ordered Mg0.2Zn0.8S (space group R3m, no. 160), -3.6% uniaxial strain parallel to [11-20]; PBE0; theoretical minimum vertical band gap: 4.032 eV